optB88-vdW//r2SCAN+rVV10 gives the reaction CH3O3S* + H* → MeSO3H at a full inhibitor layer of methanesulfonic acid (bound by MeSO3H + OH* → CH3SO3* + H2O; 3.4 per nm²) on OH-terminated amorphous SiO2 (4.1 OH nm⁻²) (1.45 nm² cell) (remark: r2SCAN+rVV10 missed its lab check on layers' densities and losses; one patch of a glass that a learned potential made; the slab has a lower form) an overall reaction energy to the desorbed, non-interacting products of 2.03 eV.

B2GP-PLYP-D3(BJ)//ωB97X-D3(BJ) predicts that the gas-phase dissociation GeFCl3 → GeFCl2 + Cl (remark: not checked against measurements) has a BDE(0 K) of 3.84 eV.

ωB97M-V/SMD//B3LYP-D4 predicts that the first transition state in the aqueous cleavage of the P-O bond of PO(OH)2-OSi(OH)3 (a cluster model of phosphosilicate glass) by acid hydrolysis with H3O⁺ (3 further explicit waters, etchant at 1 mol/L, associative path; at this point: P-O forms and H transfer) has a WBI(P–O_leaving) of 0.79, an IAO atomic charge at the P centre of 2.25 e, a net atomic charge of the leaving O from IAO population analysis of -0.96 e and a WBI(P–O, forming) of 0.45.

optB88-vdW//rev-vdW-DF2 gives the reaction acac* + HI* → Hacac* + I* on Co(0001) (Hacac: acetylacetone (enol), acac: acetylacetonate) (remark: not checked against measurements) an energy of reaction with all species adsorbed separately of -1.37 eV.